Crystal; Case; Theory; Remark; Result
SiO2(101) (α-cristobalite, 4.9 single silanols/nm²); "reaction Ga-O-H* + Sn(NMe2)4 → Ga-O-Sn(NMe2)3* + HNMe2 (next cycle's ligand exchange; following O-H* + GaMe3 → O-GaMe2* + CH4 and then O-GaMe2* + H2O → O-GaMe(OH)* + CH4 and then O-GaMe(OH)* + H2O → O-Ga(OH)2* + CH4; the grafted Ga is bonded to one O and one OH of the surface), 1.63 nm² cell"; transition-state theory on HSE06-D3(BJ)//r2SCAN+rVV10 with a ωB97M-V cluster correction; "r2SCAN+rVV10 missed its lab check on barriers; a barrierless path may exist; a lower path may exist; the starting surface has a lower form"; "log10(k/s⁻¹) from the adsorbed state at 100 °C 6.8; log10(k/s⁻¹) from the adsorbed state at 200 °C 8.2; log10(k/s⁻¹) from the adsorbed state at 300 °C 9.0; log10(k/s⁻¹) from the adsorbed state at 400 °C 9.7"
β-Si3N4(10-10) with a mixed termination of 4.5 NH2 nm⁻² and 4.5 NH nm⁻²; etch step (*N)3Si(NH2) + HF(g) + NH3(g) → (*N)3SiF + NH3(g) + NH3(g) (HF replacing NH2, with NH3 as the proton's relay), 1.32 nm² cell; transition-state theory on r2SCAN+rVV10; this method missed its lab check on barriers; "log10(k/s⁻¹) for barrier crossing from the adsorbed state at 25 °C 0.2; log10(k/s⁻¹) for barrier crossing from the adsorbed state at 250 °C 6.2; log10(k/s⁻¹) for barrier crossing from the adsorbed state at 600 °C 9.5"
clean Si(001)-2×1 with rebonded SB steps; reaction Ge2H6(g) → Ge2H5* + H* (dissociative adsorption) at the two atoms of the upper terrace's last dimer (bare Si and bare Si), 4.73 nm² cell; transition-state theory on HSE06-D3(BJ)//r2SCAN+rVV10; "r2SCAN+rVV10 missed its lab check on barriers; the steps were kept buckled, though a level form with spins is lower in some methods"; "log10(k/s⁻¹) from the adsorbed state at 800 °C 9.7; log10(k/s⁻¹) from the adsorbed state at 1000 °C 10.1"